{"compound": "SiH3CH3* → CH3* + SiH3* on Cl-precovered, Si-terminated CoSi2(111) (9.9 Cl/nm²)", "system": "1.12 nm² cell", "method": "rev-vdW-DF2", "remark": "this method missed its lab check on clean surfaces' barriers; the surface itself rearranges; the layer has a lower arrangement that the search missed; may include a further rebuilding of the surface; no saddle, and the path may rise further", "forward barrier on the proposed reaction coordinate, measured from the adsorbed reactant [eV]": 3.51}
{"compound": "reaction AlH3(N(CH3)3)* → AlH3* + N(CH3)3* on Al-terminated γ-TiAl(110) precovered with 3.7 CH3CH(CH3)O per nm²", "system": "1.37 nm² cell", "method": "r²SCAN+rVV10//rev-vdW-DF2", "remark": "the same calculation in rev-vdW-DF2 missed its lab check on clean surfaces' barriers; the layer rearranges into a higher form than its reference, and a lower one may exist; it may split as it lands; the search may have missed a lower arrangement of the layer; the barrier may be far too high, as the top wasn't joined to the reactant; no saddle, as the path falls straight to the products; the slab's lower magnetic state isn't used", "forward barrier on the proposed reaction coordinate, measured from the adsorbed reactant [eV]": 1.06}